- bare TiN(100) versus amorphous SiO2 with 4.1 OH per nm², initial uptake of MoCl5 after the inhibitor butanal (100 Pa; a layer with a one-molecule gap in each cell wherever it stays), p_precursor = 10 Pa: transition-state theory on optB88-vdW//r²SCAN+rVV10 (no better than guessing on published processes) (remark: r2SCAN+rVV10 missed its lab check on sticking probabilities; first steps on ideal surfaces, not a film's selectivity; one patch of a glass that a learned potential made; the slab has a lower form; this approach missed its lab check on selectivity; uptake on SiO2 may be too low; uptake on TiN(100) may be too high) base-10 logarithm of the TiN(100)-to-SiO2 uptake rate ratio at 250 °C 0.0, base-10 logarithm of the TiN(100)-to-SiO2 uptake rate ratio at 400 °C 0.4, base-10 logarithm of the TiN(100)-to-SiO2 uptake rate ratio at 550 °C 0.2